DFT results

formula	symmetry	case	functional	remark	result
CoMoAs2	P63/mmc	-	r²SCAN	-	D(E) averaged from about 0.4 eV below to about 0.4 eV above E_F 0.440 states/eV per atom
Rh2PtTi4	R-3m	-	r²SCAN	-	D(E) averaged from about 0.4 eV below to about 0.4 eV above E_F 1.099 states/eV per atom
AlGaB2N3Sb	R3m	2:2 superlattice	GAM	doubtful: differences from other cells or methods may come from unequal k-meshes, smearings or other settings	D(E) averaged from about 0.4 eV below to about 0.4 eV above E_F 0.117 states/eV per atom
SrNiSn	C2/m	-	PBEsol	-	D(E) averaged from about 0.4 eV below to about 0.4 eV above E_F 0.533 states/eV per atom
D022 niobium trialuminide	I4/mmm	-	LDA	-	D(E) averaged from about 0.4 eV below to about 0.4 eV above E_F 0.182 states/eV per atom
Cu6InSn	P4/nmm	2:2 superlattice	PBEsol	-	D(E) averaged from about 0.4 eV below to about 0.4 eV above E_F 0.256 states/eV per atom
Cu2TlInSe4	I-4	1:1 superlattice	r2SCAN+D3(BJ)	-	D(E) averaged from about 0.4 eV below to about 0.4 eV above E_F 0.147 states/eV per atom
CoCuNiSi3	R3m	-	LDA	-	D(E) averaged from about 0.4 eV below to about 0.4 eV above E_F 0.455 states/eV per atom
Fe2CuCo2NiGa2	P-4m2	-	LDA	-	D(E) averaged from about 0.4 eV below to about 0.4 eV above E_F 0.714 states/eV per atom; spin polarization near the Fermi level -45.04 %; maximum local spin moment 2.674 Bohr magnetons
MgZrCo4	F-43m	-	HSE06	-	D(E) averaged from about 0.4 eV below to about 0.4 eV above E_F 0.416 states/eV per atom; spin polarization near the Fermi level -12.87 %; maximum local spin moment 1.858 Bohr magnetons
Hf2Ta2WRu	P4/mmm	1 + 1 superlattice	PBEsol	-	D(E) averaged from about 0.4 eV below to about 0.4 eV above E_F 0.918 states/eV per atom
TaRhCuNi3	R3m	-	PBEsol	-	D(E) averaged from about 0.4 eV below to about 0.4 eV above E_F 0.977 states/eV per atom
Sc2AsBi	R-3m	-	LDA	-	D(E) averaged from about 0.4 eV below to about 0.4 eV above E_F 0.291 states/eV per atom
PdCuSe4	P2/m	-	TASK	-	D(E) averaged from about 0.4 eV below to about 0.4 eV above E_F 0.404 states/eV per atom
V2Fe	I4/mmm	-	PBEsol	-	D(E) averaged from about 0.4 eV below to about 0.4 eV above E_F 1.081 states/eV per atom; spin polarization near the Fermi level 15.66 %; maximum local spin moment 0.391 Bohr magnetons; MCA energy (positive for easy-axis anisotropy) -0.001 meV atom⁻¹; uniaxial magnetocrystalline anisotropy constant K_u (positive for easy axis) -0.013 MJ/m³; m_L (most magnetic element) 0.005 Bohr magnetons
Ag2CuNiIn4	P-6m2	1:1 superlattice	optB86b-vdW	-	D(E) averaged from about 0.4 eV below to about 0.4 eV above E_F 0.423 states/eV per atom